First-principles data

Formula & Symmetry & Case & Theory & Remark & Result \\
\hline
amorphous In-Ga-Zn oxide (In:Ga:Zn = 5:1:3) & - & In atom (bonded to 6 O; 3.65 Å from the defect) at interstitial H (charge -1; as a hydroxyl; nearest metals Zn at 2.4 Å, In at 2.6 Å, Zn at 2.6 Å, In at 2.7 Å and Zn at 2.9 Å) & r²SCAN & not checked against measurements; a learned potential made the glass; it may ionize in a larger cell; metals trap two of the electrons, and in HSE06 such forms are almost never as stable as charge +1; includes a lasting rearrangement of the glass; without the cell's charged background, about 0.2 eV higher per unit of positive charge; with the core hole its sign may differ & ΔE$_{B}$(In 1s, initial state) with respect to the pristine-film In average 0.04 eV; In 1s BE shift (initial state only, same atom, defective minus pristine) 0.12 eV \\
SiCl4 adsorbed on Mo(321) & - & - & rev-vdW-DF2 & this method missed its lab check on binding energies; some starts fell apart, so it may be short-lived & harmonic ΔG$_{ads}$ at 200 °C, 10 Pa 0.38 eV; harmonic ΔG$_{ads}$ at 300 °C, 10 Pa 0.61 eV; harmonic ΔG$_{ads}$ at 400 °C, 10 Pa 0.83 eV \\
otherwise H-saturated Si(110) surface & - & band of the Si-H stretch of SiH bonded to three Si (mixed with the Ge-H stretch of GeH3 bonded to Si; 2 modes per cell) at the reacting site before the step GeH3* → GeH* + H2(g) (at two bonded surface atoms (Si-GeH3 and Si-H)), cell area 1.3 nm² & r2SCAN+rVV10 & - & intensity-weighted harmonic frequency ΣI_iω_i/ΣI_i 2155 cm⁻¹; anharmonic wavenumber ν̃_anh (Morse approximation) 2077 cm⁻¹; harmonic wavenumber with deuterium substituted for hydrogen 1540 cm⁻¹ \\
a-HfO$_{2}$ with OH coverage of 6.7 nm⁻² & - & N atom (in C8H25N4Sn; bonded to H, 2 C and Sn; donating an H bond to O) of reacted Sn(NMe2)4 (turned into C8H25N4Sn (with H from the slab, on Hf and O)), adsorbed at a surface density of 0.84 × 10¹⁴ per cm² & PBEsol ΔSCF on r2SCAN+rVV10 geometries & not checked against measurements; one small patch, and a learned potential made the glass; other products may be lower & N 1s core-level shift relative to N bonded to 2 C and Sn in gas-phase Sn(NMe2)4 0.92 eV \\
low-density a-InGaZnO$_{4}$ (ρ = 4.75 g/cm³) & - & O atom (bonded to 2 In and 1 Ga; 3.06 Å from the defect) at interstitial H (charge -1; as a hydroxyl; nearest metals Zn at 2.4 Å, In at 2.5 Å, Zn at 2.5 Å, Zn at 2.9 Å and Ga at 3.1 Å) & LAK on r2SCAN geometries & such values missed their lab check; a learned potential made the glass; metals trap two of the electrons, and in HSE06 such forms are almost never as stable as charge +1 & ¹⁷O quadrupolar coupling constant C_Q 4.62 MHz \\
α-silicon nitride & - & Cr$_{\mathrm{i}}$, chemical potentials referenced to the elemental phases & r2SCAN with HSE06 band edges & a lower state may be missing; not checked against measurements & defect formation energy E^f for a mid-gap Fermi level 2.73 eV; lowest-formation-energy charge state at midgap 1 e \\
anatase TiO2 & I41/amd & Pb on Ti's site, with the pure elements as reservoirs & r2SCAN with HSE06 band edges & not checked against measurements & defect formation energy E^f for a mid-gap Fermi level 8.18 eV; lowest-formation-energy charge state at midgap 0.00 e \\
amorphous In-Ga oxide (In:Ga = 1:1) & - & In atom (bonded to 5 O; 3.61 Å from the defect) at an O vacancy holding one H (charge +1; as H on metal; the missing O was bonded to 1 In and 2 Ga; nearest metals Ga at 1.8 Å, Ga at 2.2 Å, In at 2.5 Å, Ga at 2.8 Å and In at 3.6 Å) & r²SCAN & not checked against measurements; a learned potential made the glass; without the cell's charged background, about 0.2 eV higher per unit of positive charge; with the core hole its sign may differ & ΔE$_{B}$(In 1s, initial state) with respect to the pristine-film In average -0.22 eV; In 1s BE shift (initial state only, same atom, defective minus pristine) 0.01 eV \\
Rh(cod)Cp adsorbed on Rh(111) precovered with 5.1 O per nm² & - & 1.57 nm² cell, cod: 1,5-cyclooctadiene & rev-vdW-DF2 & - & minimum adsorbate–surface C–Rh distance 2.23 Å; maximum Rh–C bond distance in the adsorbate 2.39 Å; longest C-C bond length in the adsorbate 1.54 Å \\
nickelphosphide (trinickel phosphide) & - & structure optimized with r2SCAN & HSE06 + Boltzmann transport with a constant mean free path & the same calculation in r2SCAN missed its lab check; so anisotropic that a polycrystal's value can lie far from the mean & apparent carrier concentration from the magnitude of the mean Hall coefficient at 295 K 25.6 ×10²² cm⁻³; Hall mobility μ$_{H}$ at 295 K per nanometer of mean free path 0.149 cm²/(V s) \\
gaseous Mn(CO)⁻ & - & quintet, anion of: carbonylmanganese & r2SCAN-D4//ωB97X-D3(BJ) & - & E$_{elec}$(S=3) − E$_{elec}$(S=2) 0.41 eV \\
gaseous Ta(NtBu)H3⁻ & - & doublet, anion of: (tert-butylimido)trihydridotantalum & ωB97X-D3(BJ) & - & max. bond angle H-Ta-N 114 degrees \\
the second intermediate in the aqueous cleavage of the Si-O bond of Si(OH)3-OSi(OH)3 (a cluster model of SiO2) by acid hydrolysis with H3O⁺ & - & 4 further explicit waters, etchant at 1 mol/L, associative path; at this point: adduct & B3LYP-D4/C-PCM & - & Si–O distance to the leaving group 1.881 Å \\
TiN/o-Hf$_{0.5}$Zr$_{0.5}$O$_{2}$/TiN stack in short circuit ((001)-oriented Pca2_1 film, Ti-terminated (111) electrodes) & - & 10 cation layers, ordered alloy, rock-salt TiN strained to match the film, abrupt interfaces, single domain, polarization referenced to cubic fluorite & r2SCAN+rVV10 & the same calculation in HSE06 missed its lab check; the film became distorted at an interface & E$_{C}$ − E$_{F}$ at the interface that the polarisation points away from 0.84 eV; n-type SBH (polarization into the interface) 0.48 eV; hole SBH at the interface on the tail side of the polarization vector 3.74 eV; hole Schottky barrier height with polarization pointing toward the interface 4.10 eV \\
initially bare bixbyite In2O3(111), after replacing 6.8 O per nm² by S & - & 1.78 nm² surface cell & r2SCAN+rVV10 & - & Q$_{Bader}$ (mean) of added S bound to 3 In -0.88 e; mean bonded S-In interatomic distance, added S attached to 3 In 2.492 Å \\
gas-phase dissociative electron attachment e⁻ + Pt(PMe3) → Pt⁻ + PMe3 & - & - & B2GP-PLYP-D3(BJ)//ωB97X-D3(BJ) & not checked against measurements; includes a large, rough spin-orbit shift & thermodynamic threshold energy at 0 K 1.51 eV \\
loss of AsH$_{3}$ from GaH$_{2}$(AsH$_{3}$) to give GaH$_{2}$ in the gas phase & - & - & r2SCAN-D4//ωB97X-D3(BJ) & not checked against measurements & bond dissociation energy (BDE) at 0 K 0.44 eV \\
methylated amorphous SiO2 (a model of SiOCH), with 2.8 Si-CH3 and 1.4 OH per nm² & - & reaction O-H* + benzaldehyde → O-(benzaldehyde·H)*, 1.45 nm² cell & optB88-vdW//r2SCAN+rVV10 & r2SCAN+rVV10 missed its lab check on barriers; one patch of a glass that a learned potential made; the slab may have a lower form & transition-state level, with the zero of energy at the separated reactants 0.46 eV \\
step in which adsorbed H$_{2}$O and adsorbed F react to give adsorbed HF and adsorbed OH on Cu(111) & - & - & optB88-vdW//rev-vdW-DF2 & not checked against measurements & energy of reaction with all species adsorbed separately 0.27 eV \\
gas-phase silylation reaction SiH$_{2}$I$_{2}$ + Si$_{2}$H$_{6}$ → SiH$_{3}$SiHI$_{2}$ + SiH$_{4}$ & - & - & ωB97X-D3(BJ) & - & ΔS$_{rxn}$ at 298 K and 1 bar -6.3 J/(mol K); ZPE correction to ΔH$_{rxn}$ -2.0 kJ mol⁻¹ \\
an isolated pair of neutral Ni and Re atoms & - & lowest electronic state found, relative to the separate atoms & scalar-relativistic r2SCAN & not checked against measurements & potential energy of interaction with the atoms 0.35 Å apart 7471.0 eV; potential energy of interaction with the atoms 0.4 Å apart 5033.0 eV; potential energy of interaction with the atoms 0.45 Å apart 3510.8 eV; potential energy of interaction with the atoms 0.5 Å apart 2516.0 eV; potential energy of interaction with the atoms 0.6 Å apart 1342.8 eV; potential energy of interaction with the atoms 0.7 Å apart 724.6 eV \\
amorphous In-Zn oxide (In:Zn = 1:2) & - & O atom (bonded to 1 In and 3 Zn; 3.91 Å from the defect) at interstitial H (charge -1; as H on metal; nearest metals Zn at 1.6 Å, In at 1.9 Å, Zn at 2.7 Å, Zn at 2.8 Å and Zn at 2.8 Å) & r²SCAN & not checked against measurements; a learned potential made the glass; the structure isn't a minimum in HSE06; usually not the lowest form at this charge; without the cell's charged background, about 0.2 eV higher per unit of positive charge; with the core hole its sign may differ & ΔE$_{B}$(O 1s, initial state) with respect to the pristine-film O average 0.22 eV; O 1s BE shift (initial state only, same atom, defective minus pristine) 0.00 eV \\
non-crystalline Al$_{2}$O$_{3}$ & - & reaction Al-O + CH3OH → Al-OCH3 + H-O of one molecule with one Al-O bond, single representative site, r(Al–O) = 1.81 Å, 4 O on the attacked Al, 4 Al on the leaving O, angles to the bond 105°/106°/109° & transition-state theory on r2SCAN+rVV10 & not checked against measurements; a learned potential made the glass; other bonds change too; the search is unsure in glasses with a metal; includes a lasting rearrangement of the glass; a higher saddle may lie on the way; no tunnelling or back reaction & log₁₀ k$_{eff}$ (effective rate per bond in s⁻¹, equilibrium with 1 bar gas, 400 °C) -36.1; log₁₀ k$_{eff}$ (effective rate per bond in s⁻¹, equilibrium with 1 bar gas, 900 °C) -19.6 \\
4H-silicon carbide & P6$_{3}$mc, no. 186 & C$_{\mathrm{i}}$–H$_{\mathrm{i}}$ pair, lowest-energy structure taken separately for each charge & DD-r2SCAN & not checked against measurements & acceptor level (0/-) above E$_{v}$ 2.83 eV; linear pressure coefficient of ε(0/-1) − E$_{VBM}$ -5 meV/GPa; ∂(E$_{CBM}$ − ε(0/-1))/∂P 8 meV/GPa \\
bare W(110) & - & Ru atom (bonded to 4 W of the surface) of reacted RuO4 (split into Ru (on W) and 4 × O (on W)), coverage 0.88 per nm² & PBEsol ΔSCF on r2SCAN+rVV10 geometries & its lab check passed, but had no case like this; its calibration, in a metal, may not carry over; other products may be lower; less sure for a transition metal in a compound & Ru 3d5/2 BE (vs. E$_{F}$, one-point calibration to experiment) 278.95 eV \\
wurtzite-type AlN(0001) capacitor with Si-terminated NiSi$_{2}$(111) electrodes at zero bias & - & 8-cation-layer film, CaF2-type NiSi$_{2}$ strained to the film lattice, abrupt monodomain model & r2SCAN+rVV10 & not checked against measurements; the electrode is strained by up to 5.8%; an electrode reconstructed & ratio of the out-of-plane polarization in the middle of the film to that of the bulk 102 % \\
gaseous InF2(OH) & - & name: difluoro(hydroxo)indium & ωB97M-V without VV10//ωB97X-D3(BJ) & not checked against measurements & isotropic static electronic polarizability 5.30 Å3 \\
tetragonal (P42/nmc) Hf0.5Zr0.5O2 with Ga on 6.25% of the cation sites and compensating vacancies on 1.56% of the O sites & - & stress-free, one quasi-random Hf15Zr15Ga2O63 cell & r2SCAN+rVV10 & - & density 8.148 g/cm^3; effective frequency of the polar phonons 185 cm⁻¹ \\
beta-gallium(III) oxide & - & F$_{\mathrm{O}}$–V$_{\mathrm{Ga}}$ pair, charge -1, spin 1/2, on the Ga site with 4 O at a mean 1.84 Å and the O site with 3 Ga at a mean 1.91 Å, about Cs symmetry, nucleus: Ga with 6 O at 1.96 to 2.04 Å, part of the defect, 3.71 Å from the atom with the most spin & HSE06 & - & e²qQ/h for ⁶⁹Ga 20.9 MHz; η$_{Q}$ 0.47; integrated spin magnetization in the atom's Voronoi volume 0.000 electrons \\
gaseous InF2⁻ & - & singlet, anion of: indium difluoride & ωB97X-D3(BJ) & - & mode 1 harmonic frequency (3 modes sorted low to high) 157 cm⁻¹; mode 2 harmonic frequency (3 modes sorted low to high) 410 cm⁻¹; mode 3 harmonic frequency (3 modes sorted low to high) 429 cm⁻¹ \\
cation-codoped polar orthorhombic Hf$_{0.5}$Zr$_{0.5}$O$_{2}$ containing In (12.5% of cation sites) and Nb (12.5% of cation sites) & - & zero stress, one Hf$_{12}$Zr$_{12}$In$_{4}$Nb$_{4}$O$_{64}$ SQS supercell, best unconstrained minimum-energy path found for switching 32 f.u. & HSE06 on r2SCAN+rVV10 geometries & not checked against measurements & switching barrier E$_{b}$ 34.5 meV per formula unit \\
rock-salt scandium monoselenide & - & structure optimized with r2SCAN & r2SCAN + SOC + Boltzmann transport with a constant mean free path & the same calculation in r2SCAN missed its lab check; the lattice has imaginary phonons at 295 K in one or more functionals & apparent carrier concentration from the magnitude of the mean Hall coefficient at 295 K 3.14 ×10²² cm⁻³; Hall mobility μ$_{H}$ at 295 K per nanometer of mean free path 2.08 cm²/(V s) \\